Computed values

Task: estimate the r2SCAN+rVV10 result for Ni2 Se1 Te2 V1 (P21/m).
Answer: C46 14.3 GPa